Computed values

Cr2Mn3V4 (10-11) (P-3m1, No. 164), 12.6 Å thick film by r²SCAN → work function 3.85 eV
C5Ta2WZr2 (C2/m, No. 12), neutral vacant Zr site, 30-atom host supercell by r²SCAN → density of states within about 0.4 eV of the Fermi energy 0.282 states/eV per atom
Cu2O5S (C2/m, No. 12), substitutional Bi impurity at the Cu site (4-fold site), Bi doping level: 12.5% by HISS → calculated energy of the lowest unoccupied state relative to the highest occupied state 2.202 eV, net magnetic moment of the simulation cell (spin only) 6 μ_B, maximum local spin moment 0.805 μ_B
ordered PbS0.25Se0.25Te0.5 (010) (Cm, No. 8), 4.4 Å thick film by PBEsol → conduction band minimum below the vacuum level 3.47 eV
CaGeSr (110) (F-43m, No. 216), 10.4 Å thick film by PBEsol+D3(BJ) (remark: doubtful: it includes the strain energy of another functional's geometry) → surface energy σ 0.93 J/m²
Cr3GaV4 (P4/mmm, No. 123), neutral vacant Cr site (site 1 of 3), 32-atom host supercell by PBEsol → density of states within about 0.4 eV of the Fermi energy 0.909 states/eV per atom
GeSi9Sn2 (P3m1, No. 156), neutral vacant Sn site (next to 3 Ge and 1 Si), 48-atom host supercell by r²SCAN → density of states within about 0.4 eV of the Fermi energy 0.159 states/eV per atom
AgC16Ti15 (Im-3m, No. 229) by PBEsol → density of states within about 0.4 eV of the Fermi energy 0.208 states/eV per atom